Computed values

| Formula | Case | Method | Remark | Energy of segregation to the TaN free surface created by fracture, from a substitutional site in bulk WSi$_2$ (negative if exothermic) [eV] |
|---|---|---|---|---|
| substitutional P on Si sites at the WSi$_2$(110)/TaN(0001) interface (tetragonal WSi$_2$, Ta-terminated WC-type TaN) | one solute atom per 0.71 nm², matched at 4:9 surface cells, rotated by 0.2°, TaN strained by 3.1% and 2.3% | r²SCAN | not checked against measurements; an idealized interface, with no sites tried inside the TaN; the host has moments that may be an artifact; the conductor would break within itself first | -2.05 |